DFT results

crystal	symmetry	system	theory	remark	result
amorphous indium gallium oxide with an atomic In:Ga ratio of 2:1	-	O atom (bonded to 4 In at 2.11 to 2.26 Å), defect-free, quenched sample 6	LAK on r2SCAN geometries	such values missed their lab check; a learned potential made the glass	quadrupole coupling C_Q of ¹⁷O 1.37 MHz
amorphous Ga-Zn oxide (Ga:Zn = 1:1)	-	O atom (bonded to 2 Ga and 1 Zn; 3.06 Å from the defect) at an O vacancy (charge +2; the missing O was bonded to 2 Ga and 1 Zn; nearest metals Ga at 2.0 Å, Ga at 2.1 Å, Zn at 2.5 Å, Ga at 3.3 Å and Ga at 3.4 Å)	HSE06 on r2SCAN geometries	such values missed their lab check; a learned potential made the glass	quadrupole coupling C_Q of ¹⁷O 6.01 MHz
C	Fd-3m	Sn on C's site next to interstitial C, charge +1, Cs symmetry, atom: the defect's C, with 3 C as neighbours	r2SCAN meta-GGA	the defect has a further local mode, which wasn't calculated	single-atom (Einstein) wavenumber (stiffest axis, with all other atoms held) 1596 cm-1; single-atom (Einstein) wavenumber (middle axis, with all other atoms held) 1331 cm-1; single-atom (Einstein) wavenumber (softest axis, with all other atoms held) 503 cm-1
α-quartz SiO2(0001) with a geminal silanol density of 9.7 nm⁻²	-	etch step (*O)2SiF2 + HCl(g) + NH3(g) → (*O)SiClF2 + *OH + NH3(g) (HCl breaking the Si-O back bond, with NH3 as the proton's relay), 1.44 nm² cell	RPBE//r2SCAN+rVV10	r2SCAN+rVV10 missed its lab check on barriers; a higher saddle may lie on the way; the saddle covers only a later part of the step	transition-state energy (relative to the separated reactants) 1.47 eV
Os	P63/mmc	isolated 0.65 nm thick (0001) slab, 3 atomic layers, with 7.7 N atoms/nm² adsorbed in an ordered layer on the top face, 300 K, current along [11-20]	PBEsol on rescaled r2SCAN geometries	not checked against measurements	ballistic conductance per width (Fermi level shifted by -0.2 eV) 8.67 G₀/nm; ballistic conductance per width (Fermi level shifted by -0.1 eV) 9.53 G₀/nm; ballistic conductance per width (Fermi level shifted by +0.1 eV) 9.52 G₀/nm; ballistic conductance per width (Fermi level shifted by +0.2 eV) 9.11 G₀/nm
aqueous [VO(C6H4O2)(OH)2(H2O)]⁻	-	distorted octahedral, singlet, ligand bound by 2 phenolic O; ligand, in any protonation state: catecholate	ωB97M-V/SMD//B3LYP-D4 with no outer waters	-	intrinsic atomic orbital charge on V 1.47 e; intrinsic atomic orbital charge on the catecholate ligand -1.15 e; mean intrinsic atomic orbital charge per hydroxide ligand -0.42 e; intrinsic atomic orbital charge on the oxo ligand -0.53 e; intrinsic atomic orbital charge on the water ligand 0.05 e; intrinsic atomic orbital charge on the most positive H 0.415 e
amorphous indium gallium oxide with an atomic In:Ga ratio of 1:2	-	In atom (bonded to 4 O; to 5 O without the defect; 2.69 Å from the defect) at an O vacancy (charge 0; the missing O was bonded to 2 In and 1 Ga; nearest metals In at 1.6 Å, Ga at 1.8 Å, In at 2.7 Å, Ga at 3.0 Å and Ga at 3.3 Å)	r2SCAN meta-GGA	such values missed their lab check, which had only other elements; a learned potential made the glass	quadrupole coupling C_Q of ¹¹⁵In 283 MHz; field-gradient asymmetry η 0.76
ideal RuAl crystal with the CsCl structure	-	pulled normal to (111) at 0 K with the lateral lattice held and no shear, in its smallest cell, which allows no slip	r2SCAN meta-GGA	not checked against measurements; a magnetic state lies lower at the highest stress	ideal tensile strength (the highest normal stress) 33.3 GPa
Ir(Me-amd)(CO)2(g) + CH3(g) → Ir(CH3NC(CH3)NCH2)(CO)2(g) + CH4(g)	-	Me-amd: N,N'-dimethylacetamidinate	transition-state theory with Eckart tunneling on PBE0-D3(BJ)//ωB97X-D3(BJ)	not checked against measurements	log10 of the rate constant in cm³ molecule⁻¹ s⁻¹ (100 °C, high-pressure limit) -14.9; log10 of the rate constant in cm³ molecule⁻¹ s⁻¹ (200 °C, high-pressure limit) -14.6; log10 of the rate constant in cm³ molecule⁻¹ s⁻¹ (300 °C, high-pressure limit) -14.3; log10 of the rate constant in cm³ molecule⁻¹ s⁻¹ (400 °C, high-pressure limit) -14.1
a-HfAl2O5	-	reaction Al-O + H2 → Al-H + H-O of one molecule with one Al-O bond, at one 1.73 Å bond picked for a low product, with the attacked Al bonded to 4 O, and the leaving O to 3 Al at angles of 116° and 125° to the bond	rev-vdW-DF2 on r2SCAN+rVV10 geometries	barely checked against measurements; a learned potential made the glass; probably about 0.2 eV too low, to judge by coupled cluster on molecules; the search is unsure in glasses with a metal; the attacked bond doesn't fully break	transition-state energy (relative to the free gas and the empty glass) 1.54 eV; activation barrier (from the molecule's lowest state beside the bond) 0.98 eV
NbC	Fm-3m	tantalum diffusing by the vacancy mechanism, on Nb's site, paired with a vacancy of Nb	RPBE on r2SCAN geometries	not checked against measurements; the ideal crystal is unstable in this method	solute-vacancy binding energy (positive if they attract) 0.04 eV
Si3H8* dissociation to SiH3SiHSiH3* and H* on Mo/Si-terminated t-MoSi2(110)	-	-	optB88-vdW//rev-vdW-DF2	the same calculation in rev-vdW-DF2 missed its lab check; it probably has a faster way to split	energy of the transition state relative to the gas-phase reactant -2.57 eV